{"formula": "HCO on MnP-type RhSi(011), Si-terminated, in the b < a < c axis setting", "xc": "r2SCAN+rVV10//rev-vdW-DF2", "remark": "the same calculation in rev-vdW-DF2 missed its lab check", "formation energy taking CH4(g), H2O(g) and H2(g) as reference states [eV]": 1.56}